Task: estimate the r2SCAN+SOC result for the (0001) facet of Nb2W5 in R-3m (19.3 Å film).
Answer: workfunction 4.28 eV

Q: What does vdW-DF3-opt1 give for the (0 0 1) facet of CsF2 in I4/mmm (10.7 Å film)?
A: The workfunction is 7.18 eV.

Task: estimate the BEEF-vdW result for the (1 0 0) facet of Ti2VGe2 in P4/mbm (9.8 Å film) (remark: doubtful).
Answer: workfunction 4.19 eV

Q: What does HSE06 hybrid DFT give for the (10-10) facet of Y6RuGa2 in P-62m (20.0 Å film)?
A: The workfunction is 2.96 eV.

Q: What does r2SCAN meta-GGA give for the (001) surface of Nb4SnSe8 in F-43m (5.3 Å film)?
A: The workfunction is 4.89 eV.

Task: estimate the r2SCAN+SOC result for the (1 0 0) facet of Sc3SeS2 in Immm (7.4 Å film).
Answer: workfunction 3.06 eV

Q: What does r2SCAN+SOC give for the (010) surface of HfZr2N in Immm (4.4 Å film)?
A: The workfunction is 3.27 eV.

Q: What does DFT-LDA give for the (1 0 0) facet of Ir2CoZn in I-4m2 (9.2 Å film)?
A: The workfunction is 5.42 eV.

Q: What does r2SCAN+rVV10 give for the (100) surface of La5CoAu2 in Pbam (9.0 Å film)?
A: The workfunction is 2.76 eV.

Task: estimate the WC result for the (1 0 0) facet of BaAg2Al2 in P4/nmm (4.6 Å film).
Answer: workfunction 2.50 eV

Q: What does HISS give for the (1 1 0) facet of fcc RuH (9.8 Å film)?
A: The workfunction is 4.09 eV.

Task: estimate the DFT (PBEsol) result for the (11-20) facet of Ta2W3Mo4 in P-3m1 (4.5 Å film).
Answer: workfunction 4.53 eV

Q: What does r2SCAN meta-GGA give for the (1 0 0) facet of Fe3Pt2Ni in C2/m (12.8 Å film)?
A: The workfunction is 4.94 eV.

Q: What does HSEsol give for the (0 0 1) facet of MgScNi in Cmcm (3.8 Å film)?
A: The workfunction is 3.56 eV.

Task: estimate the DFT (PBEsol) result for the (0001) facet of TaRu3 in R-3m (21.9 Å film).
Answer: workfunction 4.70 eV

Task: estimate the DFT (PBEsol) result for a (001) slab of Au2Al (about 11 Å thick, with Zn for the outermost Au).
Answer: workfunction 4.14 eV